DFT results

| formula | space group | method | result |
|---|---|---|---|
| Na₂Mg₃Pb₂ | Ibam | HSE06 with spin-orbit coupling | HSE06+SOC band gap 0.00 eV; E_inv (HSE06, negative for inverted bands) -0.58 eV |
| LiLuScTaO₆ | Pc | DFT (r2SCAN) | V/N 12.2 Å^3/atom |